With r2SCAN, we obtain for orthorhombic SrCsI3(131) (Cmcm) a surface energy per unit area of 0.19 J/m2.

With r2SCAN+rVV10, we obtain for monoclinic Cd4Rb3CsCl12(11-1) (Pm) a surface energy per unit area of 0.38 J/m2.

With r2SCAN, we obtain for cubic double perovskite AlSr2SbO6(100) a surface energy per unit area of 1.41 J/m2.

With r2SCAN, we obtain for rhombohedral Sn3Mg3O6N2(01-15) (R-3m) a surface energy per unit area of 1.58 J/m2.

Calculations on triclinic Zn12As7Te2(10-1) (P1) with r2SCAN (remark: perhaps lowered by a distortion) yield a surface energy per unit area of 0.40 J/m2.

With r2SCAN, we obtain for the (001) surface of Ba2PdSi (P21/m) a surface energy per unit area of 0.36 J/m2.

Calculations on the (201) surface of HfAs2O7 (C2) with r2SCAN yield a surface energy per unit area of 0.90 J/m2.

Calculations on tetragonal Zr21S8(120) (I4/m) with r2SCAN yield a surface energy per unit area of 1.69 J/m2.

Calculations on trigonal Ta2MgO6(0001) (P-31m) with r2SCAN (remark: may be polar) yield a surface energy per unit area of 1.96 J/m2.

Calculations on the (112) surface of ThCoSi3 (I4mm) (no spin) with r2SCAN yield a surface energy per unit area of 1.43 J/m2.

Calculations on orthorhombic PdLu(001) (Cmcm) with r2SCAN+rVV10 yield a surface energy per unit area of 1.63 J/m2.

With r2SCAN, we obtain for the (111) surface of Sr5Cu12HgSi6Se24 (C2) a surface energy per unit area of 0.34 J/m2.

Calculations on tetragonal Sn4Be5Cu4Li6SiS20(101) (I-4) with r2SCAN (remark: may be polar) yield a surface energy per unit area of 0.67 J/m2.

Calculations on triclinic ReMo4Nb7O32(100) (P1) with r2SCAN (remark: may be polar) yield a surface energy per unit area of 0.70 J/m2.

Calculations on monoclinic HfNa2TeO6(010) (P21/c) with r2SCAN yield a surface energy per unit area of 1.54 J/m2.

Calculations on tetragonal BeAc3N3(101) (P4/mmm) with r2SCAN yield a surface energy per unit area of 0.84 J/m2.

Calculations on orthorhombic AlGa2N3(130) (Cmc21) with r2SCAN+rVV10 yield a surface energy per unit area of 2.25 J/m2.

Calculations on orthorhombic MnMoNbZr3Ge3(010) (Pmn21) with r2SCAN yield a surface energy per unit area of 1.82 J/m2.

Calculations on tetragonal TiBaSb2(301) (I-42d) with r2SCAN+rVV10 (remark: may be polar) yield a surface energy per unit area of 0.47 J/m2.

With r2SCAN, we obtain for rhombohedral C49O(21-31) (R3m) (remark: may be polar) a surface energy per unit area of 4.29 J/m2.

With r2SCAN, we obtain for orthorhombic InAcGe(131) (Cmcm) (remark: perhaps lowered by a distortion) a surface energy per unit area of 0.50 J/m2.

Calculations on hexagonal Hf7B10N2(0001) (P-6m2) with PBEsol yield a surface energy per unit area of 3.08 J/m2.

Calculations on the (301) surface of TlAsS3 (Immm) with r2SCAN+rVV10 yield a surface energy per unit area of 0.26 J/m2.

Calculations on rock-salt YTe(100) (Fm-3m) with r2SCAN yield a surface energy per unit area of 0.30 J/m2.

With r2SCAN+rVV10, we obtain for rhombohedral Ti3C2O2(0001) (R-3m) a surface energy per unit area of 0.20 J/m2.

Calculations on monoclinic GeSi4C5(20-1) (P21) with r2SCAN yield a surface energy per unit area of 2.49 J/m2.

With r2SCAN, we obtain for tetragonal InAuPd2(101) (P4/mmm) a surface energy per unit area of 1.35 J/m2.

Calculations on trigonal Ta2Ni2Mg2O9(10-12) (P-3c1) with r2SCAN+U yield a surface energy per unit area of 1.24 J/m2.

Calculations on triclinic ZrUY2N5H(100) (P1) with r2SCAN yield a surface energy per unit area of 0.98 J/m2.

With r2SCAN, we obtain for cubic CuFeTiSb(110) (F-43m) a surface energy per unit area of 0.97 J/m2.

With r2SCAN+rVV10, we obtain for tetragonal Pb2MoO8S(112) (I-4) a surface energy per unit area of 0.51 J/m2.

With r2SCAN+rVV10, we obtain for tetragonal SrCs2F4(110) (I4/mmm) a surface energy per unit area of 0.40 J/m2.